First-principles data

Compound & Space group & Functional & Result \\
\hline
monoclinic AgNaF4 & C2/m, monoclinic & diffusion Monte Carlo on cohesion (with LDA's fixed nodes) & cohesive energy by diffusion Monte Carlo 2.88 eV per atom \\
rhombohedral Sr2K2NF3 & R-3m, rhombohedral & r2SCAN+rVV10 & calculated band gap 1.49 eV \\
PbFCl-type yttrium oxychloride & - & r2SCAN+rVV10 & magnetic moment 0.00 μB/atom \\
Ti3Mo & Fm-3m & r²SCAN & density 6.01 g/cm³; energy above competing phases 57 meV/atom; cohesive energy 4.93 eV/atom; states at Fermi level 1.28 per eV per atom \\
tetragonal Co3Fe3Ta2 & P-4m2, tetragonal & r²SCAN & formation energy -0.13 eV/atom \\
Ta4V7Os2Ir3 & P1 & r²SCAN & density 14.32 g/cm³; energy above competing phases 48 meV/atom; cohesive energy 6.84 eV/atom; states at Fermi level 0.67 per eV per atom \\
orthorhombic Al6ZnTi3 & Cmmm, orthorhombic & r²SCAN & density 3.99 g/cm³; energy above competing phases 6 meV/atom; cohesive energy 4.15 eV/atom; states at Fermi level 0.41 per eV per atom \\
ZnInPS & I212121 & r²SCAN & volume 22.7 Å³/atom \\
Hf2In3C & P63/mmc & r²SCAN & density 9.83 g/cm³; energy above competing phases 94 meV/atom; cohesive energy 5.04 eV/atom; states at Fermi level 0.52 per eV per atom \\
MnThI6 & P-31m & r2SCAN+U+rVV10 & volume 42.2 Å³/atom \\
CdFeF4 & I41 & r2SCAN+U & density 5.41 g/cm³; energy above competing phases 35 meV/atom \\
orthorhombic AlAuTe2 & Ibam, orthorhombic & r2SCAN+rVV10 & density 6.80 g/cm³; cohesive energy 3.48 eV/atom \\